Calculated properties

Task: estimate the r²SCAN ΔSCF on r²SCAN+rVV10 geometries result for a C atom (in a molecule with no bond to the surface; bonded to 3 H and Hf) of intact adsorbed Hf(MeCp)2Me(OMe) on non-crystalline SiO2 carrying 4.1 OH per nm² of surface (coverage 0.69 per nm²) (remark: not checked against measurements; one small patch, and a learned potential made the glass; the surface is metastable, as it has a lower form).
Answer: core-level C 1s binding-energy shift (relative to C bonded to 3 H and Hf in gaseous Hf(MeCp)2Me(OMe)) 0.37 eV, initial-state part of the C 1s shift (relative to C bonded to 3 H and Hf in gaseous Hf(MeCp)2Me(OMe)) 0.95 eV and final-state (screening) part of the C 1s shift (relative to C bonded to 3 H and Hf in gaseous Hf(MeCp)2Me(OMe)) -0.58 eV